Computed values

K6Pd3Br4Cl8 (Amm2) by r2SCAN+rVV10 → average partial charge on potassium by Bader partitioning 0.86 e, average partial charge on palladium by Bader partitioning 0.57 e, average partial charge on bromine by Bader partitioning -0.51 e, average partial charge on chlorine by Bader partitioning -0.60 e
RbZnPS4 (P21/m) by r2SCAN+rVV10 → average partial charge on rubidium by Bader partitioning 0.85 e, average partial charge on zinc by Bader partitioning 0.98 e, average partial charge on phosphorus by Bader partitioning 1.56 e, average partial charge on sulfur by Bader partitioning -0.85 e